Calculations on the (B_{Al} + S_{N}) complex in wurtzite aluminum nitride with hybrid DFT (HSE06) (remark: shallow levels aren't counted) yield a highest stable charge of 1 e and a lowest stable charge of -1 e. Calculations on Mo migration by the interstitial mechanism in Y2O3 (Ia-3) (bixbyite, charge +2, unpaired electrons: 2) with DFT (r2SCAN) (remark: If the spin changes on the way, to 4 unpaired electrons, the barrier in r2SCAN could be as low as 2.21 eV; If the spin changes on the way, to 4 unpaired electrons, the barrier in HSE06 could be as low as 2.28 eV) yield a migration barrier (in all three dimensions) of 2.58 eV.